Simulation summary

* RbCuI$_{4}$ [P4$_{2}$/m]: r2SCAN total magnetic moment per atom 0.0 μ_B/atom
* MnZrF6 [P63/mmc]: r2SCAN total magnetic moment per atom 0.0 μ_B/atom